Computed values

Ba3Cd2Sc2P2O5 (space group I4/mmm, No. 139) by r²SCAN → magnetic moment 0.0 μB/atom